DFT results

InGaZnO4 quenched into the amorphous state at 270 K ps⁻¹, O atom (bonded to 2 In and 1 Ga at 1.83 to 2.12 Å), defect-free, quenched sample 2 / DFT-r2SCAN (remark: such values missed their lab check; a learned potential made the glass) / ¹⁷O QCC (C_Q) 4.68 MHz / quadrupole asymmetry parameter η 0.40